Computed values

Task: estimate the SCAN+rVV10 result for γ'-MoC (P63/mmc).
Answer: density of states within about 0.2 eV of the Fermi energy 0.323 states/eV per atom

Q: What does DFT (r2SCAN) give for rhombohedral MgBeZn<sub>2</sub>S<sub>4</sub> (magnesium beryllium zinc sulfide) (R3m, No. 160)?
A: The ΔH<sub>f</sub> is -1.17 eV atom⁻¹.

Task: estimate the PET-MAD-S 1.6 (machine-learned potential) result for Mg2Pb3S3Se2 (R-3m).
Answer: lowest ω<sub>opt</sub>(Γ) (< 0 if imaginary) 33.99 cm⁻¹

Task: estimate the PBEsol+DMFT result for tetragonal Hf-W-Pd compound Hf<sub>2</sub>WPd (P4/mmm, No. 123).
Answer: max. long-lived d moment (PM state) 0.016 Bohr magnetons, highest instantaneous on-site magnetic moment of the d electrons 0.792 Bohr magnetons and quasiparticle mass enhancement 1/Z 1.004